Simulation summary

According to PBEsol, the (10-10) surface of W2Mo (P-3m1) (7.7 Å film) has a surface energy of 3.79 J/m2.
According to LDA, PdAu₂ (001) (Cmcm) (8.2 Å slab) (remark: doubtful: it includes the strain energy of another functional's geometry) has a surface energy of 1.86 J/m2.
At the PET-MAD-S 1.6 (machine-learned potential) level, Ga₃AlAs₄ (010) (Cm) (6.1 Å slab) shows a surface energy of 0.77 J/m2.
According to MACE-MPA-0 (machine-learned potential), Cd₃SeTe₂ (100) (Imm2) (9.0 Å slab) has a surface energy of 0.18 J/m2.
According to rev-vdW-DF2, RuCoNiGe₆ (110) (Imm2) (13.1 Å slab) (remark: doubtful: it includes the strain energy of another functional's geometry) has a surface energy of 0.93 J/m2.
According to PET-OMat-S (machine-learned potential), the (0001) surface of Rh3Si2 (P-3m1) (15.1 Å film) has a surface energy of 1.66 J/m2.
According to PBE, hcp La (0001) (P6₃/mmc) (15.2 Å slab) has a surface energy of 0.75 J/m2.
According to PET-OMat-S (machine-learned potential), Ti₂Co₄AgAl (100) (Cmmm) (12.1 Å slab) has a surface energy of 2.11 J/m2.